First-principles data

r2SCAN+rVV10 gives orthorhombic Co₄AgCu (Amm2, no. 38) a calculated band gap of 0.0 eV.

HISS+SOC predicts that C7H3F2As (P21/m) has a calculated band gap of 3.1 eV.

M06-SX gives Ga2AlN2P (P3m1) (at 20 GPa) a calculated band gap of 0.0 eV.

HSE06 hybrid DFT predicts that monoclinic Ga₂S₃ (Cm, no. 8) (-0.8% [001] uniaxial strain) has a calculated band gap of 2.6 eV. Measurements on unstrained Ga2S3 (Cc) find a band gap of 3.2 eV.

SG4 gives monoclinic Sc₂NaInSe₄ (P2/m, no. 10) a calculated band gap of 0.0 eV.

HSE06 hybrid DFT gives Sc3As2Te (P63/mmc) a calculated band gap of 0.0 eV.

DSH predicts that tetragonal F (I4/m, no. 87) (under an applied pressure of 8 GPa) has a calculated band gap of 11.4 eV.

HSE06 hybrid DFT predicts that monoclinic K₄NiPdS₄ (C2/m, no. 12) (-1.2% biaxial strain parallel to (001)) has a calculated band gap of 2.3 eV.

GGA-PBEsol predicts that triclinic SrCaMg₄Al₄N₈ (P1, no. 1) (+0.75% biaxial strain parallel to (001)) has a calculated band gap of 2.3 eV.

WC gives cubic TaZn₇ (Fm-3m, no. 225) (+3% [111] uniaxial strain) a calculated band gap of 0.0 eV.

PBEsol+SOC gives tetragonal BaLaFe₂O₆ (P4/mmm, no. 123) a calculated band gap of 0.0 eV.

DFT-LDA predicts that rhombohedral In₃Ga₄P₄As₃ (R3m, no. 160) (remark: doubtful: the gap is so narrow that the bands may be crossed or inverted) has a calculated band gap of 0.0 eV.